(111)-oriented AlCuPt2 surface (No. 123); r²SCAN; adsorption energy of whole CO2 in r2SCAN -0.29 eV